Calculated properties

Nb4CdAlC2 in P-6m2 by MACE-MPA-0 (machine-learned potential) → bulk modulus 140 GPa
HfZr2WBr12 in R-3m by LDA → volume 33.7 Å³/atom
FePtPd2Ni4 in P4mm by r2SCAN → density of states within about 0.2 eV of the Fermi level 0.938 states/eV per atom, spin polarisation near the Fermi level -67.72 %, largest spin moment on one atom 3.261 μB
HfTiAs2Br2, sheet by LDA → calculated smallest direct gap 1.276 eV
MoCoNiSi6 in I4mm, (001) in-plane biaxial strain of +1.5% by PBE → strain normal to the (001) plane -1.450 %
LaSe in Fm-3m, lattice parameters set to LaS values by PBEsol (remark: without LO-TO splitting) → highest zone-center phonon 225 cm-1
SnGe2SeTe2 in Imm2 by mBJ (remark: doubtful: the gap is so narrow that the bands may be inverted) → electron effective mass 0.18 m_e
Pb3HfZr2O9 in P3m1, +3% biaxial strain in the (0001) plane by LAK → volume 15.5 Å³/atom
BaPbHf2O6 in I4mm by r2SCAN → lattice constant a 5.880 Å, lattice constant c 8.369 Å, density 9.154 g/cm³, mean distance to the nearest neighbour 2.187 Å
Ga3P2Sb in P2/m by PBEsol → density of states within about 0.4 eV of the Fermi level 0.465 states/eV per atom
In5AlN6 in P3m1, (0001) in-plane biaxial strain of +1.5% by GFN1-xTB (tight binding) → volume 16.8 Å³/atom
NiMn2NbO8 in C2/c by r2SCAN → magnetic moment 0.58 μB/atom
HfZrO4 in P-4m2, +0.8% biaxial strain in the (001) plane by PBE → energy relative to the unstrained cell 2.240 meV/atom, mean in-plane stress, positive in tension 4.271 GPa
Ga3AsP2O12 in C2, ε_biax = +1.6% in the (100) plane, all other strains zero by HSE06@PBE → calculated band gap 5.86 eV
Eu6ZnIn in P-6m2 by PBEsol → magnetic moment 5.54 μB/atom
TaNbAs2 in Imm2, (001) in-plane biaxial strain of -1% by PET-OMat-S (machine-learned potential) (remark: without LO-TO splitting) → highest zone-center phonon 277 cm-1